Q: What does PBEsol give for VCdAgSO3 (P1)?
A: The density is 4.812 g/cm³, the nearest-neighbor distance averaged over all atoms is 1.919 angstrom, the cell parameter a is 5.102 angstrom, the unit cell dimension b is 5.354 angstrom and the mean distance between the cadmium site and the 3 closest atoms is 2.204 angstrom.

Q: What does r²SCAN give for Cu2GaAlSe4 (I-4)?
A: The density is 5.159 g/cm³, the nearest-neighbor distance averaged over all atoms is 2.412 angstrom, the cell parameter a is 5.603 angstrom, the c is 11.07 angstrom and the mean distance between the selenium site and the 4 closest atoms is 2.416 angstrom.

Q: What does HSE06 give for Sn2Pb4SeSTe4 (C2)?
A: The density is 7.339 g/cm³, the nearest-neighbor distance averaged over all atoms is 3.032 angstrom, the cell parameter a is 7.740 angstrom, the unit cell dimension b is 13.55 angstrom, the c is 7.739 angstrom and the lattice angle β of the conventional cell is 109.8 °.

Task: estimate the PBEsol result for Sn4Au4La2SrBa (C2/m).
Answer: density 9.004 g/cm³, nearest-neighbor distance averaged over all atoms 2.956 angstrom, cell parameter a 18.38 angstrom, unit cell dimension b 4.792 angstrom, c 8.243 angstrom and lattice angle β of the conventional cell 116.2 °